RPBE//r2SCAN+rVV10 predicts that the reaction Si-H* + HfI4 → Si-HfI3* + HI (ligand exchange on a hydrogen-ended surface) on Si(100)-(2×1)-H with singly H-terminated dimer atoms (in-plane supercell area 1.18 nm²) (remark: not checked against measurements) has an adsorption energy before reaction (negative if bound) of 0.37 eV, a reaction energy (from the separated reactants to the separated products) of 1.84 eV, a reaction energy (from the separated reactants to the adsorbed products, before desorption) of 2.28 eV and a desorption energy of the gaseous product of -0.44 eV.
RPBE//r2SCAN+rVV10 gives the reaction O-SiH2I* + NH3 → O-SiH2(NH2)* + HI (co-reactant's ligand exchange; following O-H* + SiH2I2 → O-SiH2I* + HI; the grafted Si is bonded to one O of the surface) on α-cristobalite SiO$_2$(101) terminated by 4.9 non-geminal single silanol groups per nm² (in-plane supercell area 1.63 nm²) (remark: not checked against measurements) an adsorption energy before reaction (negative if bound) of -0.33 eV, a reaction energy (from the separated reactants to the separated products) of 0.12 eV, a reaction energy (from the separated reactants to the adsorbed products, before desorption) of 0.12 eV and a desorption energy of the gaseous product of 0.00 eV.